* single-atom Pd adsorbate on free-standing penta-PdS2 monolayer: DFT-HSE06 (remark: such sites, shapes and spins missed their lab check) net spin moment (charge +1) 1 μB, net spin moment (charge 0) 0.0 μB, net spin moment (charge -1) 1 μB